First-principles data

rhombohedral TaK3TeSe3 (R3m) was studied in HSE06 hybrid DFT, where its calculated E_gap equals 2.74 eV. hexagonal intermetallic YSc3 (P63/mmc) was studied in r2SCAN meta-GGA, where its G equals 32.7 GPa, its tensile modulus equals 80.9 GPa, its transverse contraction ratio equals 0.24, its theoretical density equals 3.43 g/cm^3, its incompressibility K equals 51.5 GPa and its A^U equals 0.11. AgI (F-43m) was studied in r2SCAN+rVV10, where its single-crystal elastic constant C11 equals 34.9 GPa, its single-crystal elastic constant C12 equals 30.8 GPa and its single-crystal elastic constant C44 equals 6.5 GPa. Within r2SCAN meta-GGA, SrHfZn4 (P6/mmm) is found to have a ΔH_f of -0.30 eV atom⁻¹.